Computed values

| crystal | symmetry | case | functional | atomic volume [A^3/atom] |
|---|---|---|---|---|
| In6PSb5 | P3m1 | - | r²SCAN | 33.6 |
| CsLiCu2Br4 | I222 | -1% uniaxial strain along [100] | vdW-DF3-opt1 | 29.6 |
| Y2PtCu | Fm-3m | - | LDA | 19.6 |
| MnFeIr6Al4 | C2/m | - | HISS | 13.4 |